Computed values

Si4Ge3C [P-43m] was studied in DFT-PBEsol, where its ρ_calc equals 3.931 g/cc, its mean distance to the closest neighbouring atom equals 2.148 Å, its cell parameter a equals 5.249 Å, its average distance from Ge to its 4 nearest neighbors equals 2.372 Å and its average distance from C to its 4 nearest neighbors equals 2.013 Å.
the CuSrBaO₃(100) surface [Pmmn] (film 7.4 angstroms in thickness) was studied in DFT-PBE, where its E_vac − E_F equals 2.24 eV.